{"compound": "cubic CuZnCr4Se8", "space_group": "F-43m, #216", "method": "r²SCAN", "highest lattice vibrational frequency [cm^-1]": 285, "centroid of the phonon DOS [cm^-1]": 172, "Debye characteristic temperature from the first moment of the phonon spectrum [K]": 330, "width of the largest phonon bandgap [cm^-1]": 0, "zero-point energy (ZPE) [meV/atom]": 32.0, "specific heat capacity at constant volume c_V (T = 298 K) [J/(g K)]": 0.338}
{"compound": "trigonal SrPtRuO6", "space_group": "P312, #149", "method": "r²SCAN", "remark": "may be too low, without LO-TO splitting", "highest lattice vibrational frequency [cm^-1]": 666}
{"compound": "tetragonal CeMn(AsO4)2", "space_group": "I-4m2, #119", "method": "r2SCAN+U", "highest lattice vibrational frequency [cm^-1]": 920, "centroid of the phonon DOS [cm^-1]": 367, "Debye characteristic temperature from the first moment of the phonon spectrum [K]": 704, "width of the largest phonon bandgap [cm^-1]": 255, "zero-point energy (ZPE) [meV/atom]": 68.3, "specific heat capacity at constant volume c_V (T = 298 K) [J/(g K)]": 0.477}
{"compound": "B-type AlP3O9", "method": "r²SCAN", "highest lattice vibrational frequency [cm^-1]": 1381, "maximum ω_LO(Γ) [cm^-1]": 1366, "centroid of the phonon DOS [cm^-1]": 571, "Debye characteristic temperature from the first moment of the phonon spectrum [K]": 1095, "width of the largest phonon bandgap [cm^-1]": 79, "zero-point energy (ZPE) [meV/atom]": 106.1}
{"compound": "hexagonal Y3AlVS7", "space_group": "P63, #173", "method": "r²SCAN", "highest lattice vibrational frequency [cm^-1]": 496, "maximum ω_LO(Γ) [cm^-1]": 495, "centroid of the phonon DOS [cm^-1]": 224, "Debye characteristic temperature from the first moment of the phonon spectrum [K]": 431, "width of the largest phonon bandgap [cm^-1]": 69, "zero-point energy (ZPE) [meV/atom]": 41.7}
{"compound": "cubic Mn3AuN", "space_group": "Pm-3m, #221", "method": "r²SCAN", "highest lattice vibrational frequency [cm^-1]": 600, "centroid of the phonon DOS [cm^-1]": 254, "Debye characteristic temperature from the first moment of the phonon spectrum [K]": 487, "width of the largest phonon bandgap [cm^-1]": 137, "zero-point energy (ZPE) [meV/atom]": 47.2, "specific heat capacity at constant volume c_V (T = 298 K) [J/(g K)]": 0.285}
{"compound": "clinohedrite (CaZnSiO4·H2O)", "method": "r²SCAN", "highest lattice vibrational frequency [cm^-1]": 3328, "maximum ω_LO(Γ) [cm^-1]": 3328, "centroid of the phonon DOS [cm^-1]": 670, "Debye characteristic temperature from the first moment of the phonon spectrum [K]": 1285, "width of the largest phonon bandgap [cm^-1]": 1275, "zero-point energy (ZPE) [meV/atom]": 124.5}
{"compound": "monoclinic Ba5SrO6", "space_group": "C2/m, #12", "method": "r²SCAN", "highest lattice vibrational frequency [cm^-1]": 418, "maximum ω_LO(Γ) [cm^-1]": 418, "centroid of the phonon DOS [cm^-1]": 168, "Debye characteristic temperature from the first moment of the phonon spectrum [K]": 323, "width of the largest phonon bandgap [cm^-1]": 0, "zero-point energy (ZPE) [meV/atom]": 31.3}
{"compound": "monoclinic Hg2Ge2AsP3", "space_group": "C2, #5", "method": "r²SCAN", "remark": "may be too low, without LO-TO splitting", "highest lattice vibrational frequency [cm^-1]": 372}
{"compound": "orthorhombic CaBiCr2O8", "space_group": "F222, #22", "method": "r2SCAN+U", "remark": "has imaginary modes; may be too low, without LO-TO splitting", "highest lattice vibrational frequency [cm^-1]": 950}
{"compound": "CsCl-type TiTc", "method": "r²SCAN", "highest lattice vibrational frequency [cm^-1]": 318, "centroid of the phonon DOS [cm^-1]": 205, "Debye characteristic temperature from the first moment of the phonon spectrum [K]": 392, "width of the largest phonon bandgap [cm^-1]": 0, "zero-point energy (ZPE) [meV/atom]": 38.0, "specific heat capacity at constant volume c_V (T = 298 K) [J/(g K)]": 0.314}
{"compound": "monoclinic ScGa2AlO6", "space_group": "C2/c, #15", "method": "r²SCAN", "highest lattice vibrational frequency [cm^-1]": 816, "maximum ω_LO(Γ) [cm^-1]": 816, "centroid of the phonon DOS [cm^-1]": 411, "Debye characteristic temperature from the first moment of the phonon spectrum [K]": 789, "width of the largest phonon bandgap [cm^-1]": 0, "zero-point energy (ZPE) [meV/atom]": 76.5}
{"compound": "orthorhombic PrIr2B2", "space_group": "Fddd, #70", "method": "r²SCAN", "highest lattice vibrational frequency [cm^-1]": 800, "centroid of the phonon DOS [cm^-1]": 283, "Debye characteristic temperature from the first moment of the phonon spectrum [K]": 543, "width of the largest phonon bandgap [cm^-1]": 118, "zero-point energy (ZPE) [meV/atom]": 52.7, "specific heat capacity at constant volume c_V (T = 298 K) [J/(g K)]": 0.188}
{"compound": "AlF3", "space_group": "Im-3", "method": "r²SCAN", "highest lattice vibrational frequency [cm^-1]": 807, "maximum ω_LO(Γ) [cm^-1]": 807, "centroid of the phonon DOS [cm^-1]": 386, "Debye characteristic temperature from the first moment of the phonon spectrum [K]": 741, "width of the largest phonon bandgap [cm^-1]": 0, "zero-point energy (ZPE) [meV/atom]": 71.8}
{"compound": "orthorhombic BaCaSn", "space_group": "Pnma, #62", "method": "r²SCAN", "highest lattice vibrational frequency [cm^-1]": 178, "maximum ω_LO(Γ) [cm^-1]": 178, "centroid of the phonon DOS [cm^-1]": 101, "Debye characteristic temperature from the first moment of the phonon spectrum [K]": 194, "width of the largest phonon bandgap [cm^-1]": 32, "zero-point energy (ZPE) [meV/atom]": 18.8}
{"compound": "cubic SiF4", "space_group": "I-43m, #217", "method": "r2SCAN+rVV10", "highest lattice vibrational frequency [cm^-1]": 1052, "maximum ω_LO(Γ) [cm^-1]": 1052, "centroid of the phonon DOS [cm^-1]": 397, "Debye characteristic temperature from the first moment of the phonon spectrum [K]": 761, "width of the largest phonon bandgap [cm^-1]": 379, "zero-point energy (ZPE) [meV/atom]": 73.8}